DFT results

compound  symmetry  system  theory  result
InAuS3  C2/c  +2.4% biaxial strain in the (100) plane  PET-OMAD-S (machine-learned potential)  volume 21.9 Å³ per atom
Ag₃YB  Pm3̄m  in the YRh₃B lattice  PET-OMat-S (machine-learned potential)  bulk modulus 238 GPa
NaRbH₂O₂  Pm  -  PBE+D3(BJ)  calculated band gap 2.66 eV
Al₂PI  P6̄m2  in the Al₂PBr lattice  LDA  density of states within about 0.2 eV of the Fermi level 0.339 states/eV per atom
coesite (SiO2)  C2/c  -4.5% biaxial strain in the (001) plane, other dimensions held  non-SCC DFTB (tight binding)  energy relative to the unstrained cell 32.10 meV/atom; mean in-plane stress, positive in tension -11.63 GPa
CuLi₂Sb  Fm3̄m  -  PET-MAD-S 1.6 (machine-learned potential)  volume 15.7 Å³ per atom
TiTaVSi6  P2  -  LDA  density of states within about 0.2 eV of the Fermi level 0.293 states/eV per atom
ZnCr₄SiC₂  P6̄m2  +0.8% equibiaxial strain in (0001)  PET-OMAD-S (machine-learned potential)  energy relative to the unstrained cell 1.418 meV/atom; mean in-plane stress, positive in tension 2.619 GPa